[r²SCAN] Co2Ag3 (R-3m): min. optical phonon freq. at Γ (imag. as negative) = 42.76 cm-1
[SOGGA] tetragonal Sr2CaGaN3 (P4/mmm, #123), +5.4% [110]/[001] shear strain: min. optical phonon freq. at Γ (imag. as negative) = 66.95 cm-1
[PET-OMat-S (machine-learned potential)] Sr2CdAsSb (Cmc21), +0.5% biaxial strain in the (010) plane: min. optical phonon freq. at Γ (imag. as negative) = 49.27 cm-1
[r²SCAN] orthorhombic PbZn3Se2Te2 (Amm2, #38), same cell size and shape as PbCd3Se2Te2: min. optical phonon freq. at Γ (imag. as negative) = -55.44 cm-1, average ε∞ = 8.562, isotropically averaged refractive index n(λ → ∞) = 2.926
[HSE06] monoclinic Gd3KNa2S6 (C2/m, #12): min. optical phonon freq. at Γ (imag. as negative) = 75.96 cm-1
[HSE06] rutile VO2 (P42/mnm, #136), at a pressure of 10 GPa: min. optical phonon freq. at Γ (imag. as negative) = -173.2 cm-1
[GGA-PBEsol] Bi4O7 (P-1), -1.5% biaxial strain in the (100) plane: min. optical phonon freq. at Γ (imag. as negative) = 48.82 cm-1
[MACE-MPA-0 (machine-learned potential)] trigonal Ta2W3Ti4 (P-3m1, #164): min. optical phonon freq. at Γ (imag. as negative) = 61.13 cm-1
[PET-OMAD-S (machine-learned potential)] rhombohedral Be4Zn4S5Se3 (R3m, #160): min. optical phonon freq. at Γ (imag. as negative) = 35.28 cm-1, average κL at 300 K = 19.13 W m-1 K-1, lattice thermal conductivity perpendicular to the c axis at 300 K = 22.73 W m-1 K-1, κph ∥ c at 300 K = 11.95 W m-1 K-1, mean phonon thermal conductivity κph at 300 K, excluding phonon-isotope scattering = 20.75 W m-1 K-1
[r²SCAN] BaRh3B2 (P6/mmm): min. optical phonon freq. at Γ (imag. as negative) = 83.74 cm-1
[PET-OMAD-S (machine-learned potential)] tetragonal ZnAl2SnP4 (I-42m, #121): min. optical phonon freq. at Γ (imag. as negative) = 95.34 cm-1
[r²SCAN] hexagonal SnSi3 (P-6m2, #187), +1% uniaxial deformation along [0001]: min. optical phonon freq. at Γ (imag. as negative) = 53.55 cm-1, average κL at 300 K = 43.95 W m-1 K-1, lattice thermal conductivity perpendicular to the c axis at 300 K = 53.37 W m-1 K-1, κph ∥ c at 300 K = 25.14 W m-1 K-1, mean phonon thermal conductivity κph at 300 K, excluding phonon-isotope scattering = 49.11 W m-1 K-1
[r²SCAN] Hf2Ge2SeS (P4mm): min. optical phonon freq. at Γ (imag. as negative) = 87.52 cm-1
[SevenNet-l3i5 (machine-learned potential)] tetragonal HgHfPd (P4/nmm, #129): min. optical phonon freq. at Γ (imag. as negative) = 43.67 cm-1
[r²SCAN] orthorhombic InGa6P7 (Imm2, #44), under biaxial strain of +2.4% in the (001) plane: min. optical phonon freq. at Γ (imag. as negative) = 63.33 cm-1, average ε∞ = 9.690, isotropically averaged refractive index n(λ → ∞) = 3.113
[GGA-PBEsol] triclinic NaAlSnTeSe3 (P1, #1), at a pressure of 2 GPa: min. optical phonon freq. at Γ (imag. as negative) = 44.29 cm-1, average ε∞ = 7.299, isotropically averaged refractive index n(λ → ∞) = 2.702